Crystal; Symmetry; Theory; Result
Mg2MnH7; P-421m, #113; r²SCAN; "mass density 2.52 g cm⁻³; formation energy ΔEcp relative to the most competing phases -2 meV/atom; cohesive energy 2.51 eV/atom"
KYTe2; P63/mmc, #194; r2SCAN+rVV10; formation energy from the elements -1.66 eV/atom
Fe3CrO6; Cmc21; r2SCAN+U; calculated direct band gap 1.74 eV
Mn2Ag15O3; Cm, #8; r²SCAN; formation energy from the elements -0.46 eV/atom